First-principles data

When the point defect Sn_{Zn} in cubic ZnTe (most stable geometry for each charge state) is calculated with hybrid DFT (HSE06) (remark: not checked against measurements), the change in defect formation energy at -1.5% volumetric strain under hydrostatic deformation, charge state +2, Fermi level at the VBM is 116 meV, the change in defect formation energy at +1.5% volumetric strain under hydrostatic deformation, charge state +2, Fermi level at the VBM is -112 meV, the change in defect formation energy at -2% biaxial strain in the (001) plane for charge state +2, with the Fermi level at the VBM is 260 meV, the change in defect formation energy at +2% biaxial strain in the (001) plane for charge state +2, with the Fermi level at the VBM is 53 meV, the formation energy relative to the unstrained crystal at -1% strain under [110] uniaxial stress, charge +2, Fermi energy at the valence band edge is 131 meV and the formation energy relative to the unstrained crystal at +1% strain under [110] uniaxial stress, charge +2, Fermi energy at the valence band edge is 15 meV. We ran hybrid DFT (HSE06) on F on O's site next to Hf on Al's site in theta-Al2O3 (C2/m) (in its lowest form at each charge) (remark: the supercell may bias an open shell's anisotropy; not checked against measurements) and found that its change in defect formation energy at -1.5% volumetric strain under hydrostatic deformation, charge state -1, Fermi level at the VBM is 294 meV, its change in defect formation energy at +1.5% volumetric strain under hydrostatic deformation, charge state -1, Fermi level at the VBM is -286 meV, its change in defect formation energy at -2% biaxial strain in the (001) plane for charge state -1, with the Fermi level at the VBM is 580 meV, its change in defect formation energy at +2% biaxial strain in the (001) plane for charge state -1, with the Fermi level at the VBM is -524 meV, its formation energy relative to the unstrained crystal at -1% strain under [100] uniaxial stress, charge -1, Fermi energy at the valence band edge is 98 meV and its formation energy relative to the unstrained crystal at +1% strain under [100] uniaxial stress, charge -1, Fermi energy at the valence band edge is -85 meV. When the (Si_{Y} + O_{i}) complex in cubic Y2O3 (Ia-3, no. 206) (most stable geometry for each charge state) is calculated with hybrid DFT (HSE06) (remark: not checked against measurements), the change in defect formation energy at -1.5% volumetric strain under hydrostatic deformation, charge state +1, Fermi level at the VBM is -47 meV, the change in defect formation energy at +1.5% volumetric strain under hydrostatic deformation, charge state +1, Fermi level at the VBM is 37 meV, the formation energy relative to the unstrained crystal at -2% biaxial strain in the (001) plane, most stable orientation, defect charge +1, Fermi energy at the valence band edge is -100 meV, the formation energy relative to the unstrained crystal at +2% biaxial strain in the (001) plane, most stable orientation, defect charge +1, Fermi energy at the valence band edge is 53 meV, the ΔE_form (-1% strain, uniaxial stress ∥ [110], q = +1, EF at VBM, most stable orientation) is -57 meV and the ΔE_form (+1% strain, uniaxial stress ∥ [110], q = +1, EF at VBM, most stable orientation) is -25 meV. We ran hybrid DFT (HSE06) on the (Ta_{Zr} + Y_{Zr}) complex in monoclinic ZrO2 (most stable geometry for each charge state) (remark: the supercell may bias an open shell's anisotropy; not checked against measurements) and found that its change in defect formation energy at -1.5% volumetric strain under hydrostatic deformation, charge state +1, Fermi level at the VBM is 42 meV, its change in defect formation energy at +1.5% volumetric strain under hydrostatic deformation, charge state +1, Fermi level at the VBM is -69 meV, its change in defect formation energy at -2% biaxial strain in the (001) plane for charge state +1, with the Fermi level at the VBM is 22 meV, its change in defect formation energy at +2% biaxial strain in the (001) plane for charge state +1, with the Fermi level at the VBM is -103 meV, its formation energy relative to the unstrained crystal at -1% strain under [100] uniaxial stress, charge +1, Fermi energy at the valence band edge is 4 meV and its formation energy relative to the unstrained crystal at +1% strain under [100] uniaxial stress, charge +1, Fermi energy at the valence band edge is -14 meV.